Simulation summary

We ran MACE-MPA-0 (machine-learned potential) on VNb3 [P4/mmm] (remark: without LO-TO splitting) and found that its top optical phonon is 226 cm-1.